Calculated properties

DFT-LDA run on MoTe2 [P-6m2], sheet, 3 layers finished: electron effective mass = 0.55 m0
DFT (PBEsol) run on Cs₂PbBrI₃ [Immm] finished: atomic volume = 49 A^3/atom
SCAN+rVV10 run on BeZnS₂ [Pna2₁] (remark: doubtful: it includes the strain energy of another functional's geometry) finished: heat of formation = -1.1 eV atom⁻¹
r2SCAN meta-GGA run on Nb2IrPdSi2 [Pmc21], (010) surface, 14.6 Å film finished: average nearest-neighbour interatomic distance = 2.491 Å, slab thickness between the outermost nuclei = 13.19 Å, shortest interatomic distance d_min = 2.375 Å
AM05 run on PdAgO₂ [P2/m] finished: computed occupied-unoccupied gap = 0.000 eV
r2SCAN meta-GGA run on MgNi4P2 [R-3m] finished: heat of formation = -0.5 eV atom⁻¹
rVV10 run on Sn₂ZrF₈ [C2/m], freestanding sheet, 1L nanosheet finished: heat of formation = -3.0 eV atom⁻¹
HSE06 hybrid DFT run on MgFeIr₂(110) [Fm3̄m], 6.4 Å thick film finished: near-Fermi-level density of states (DOS, window half-width ≈ 0.2 eV) = 0.452 states/eV per atom, electron spin polarization in an energy window around EF = 7.98 %, maximum site-projected spin moment = 3.648 μ_B